Simulation summary

crystal & system & functional & remark & peak total electron-impact ionization cross section [Å²] \\
\hline
gaseous Si(OH)3(OEt) & name: ethoxytrihydroxysilane & binary-encounter-Bethe (BEB) theory on Hartree-Fock orbitals with an ωB97M-V threshold & this method missed its lab check & 13.9 \\